single Mn atom on unsupported 1H-phase TaS2 monolayer with one substitutional O at an upper-face S site, at the saddle point for penetration through the sheet; rev-vdW-DF2; d_min(Mn–Ta): 2.42 Å; deformation energy of the sheet: 3.60 eV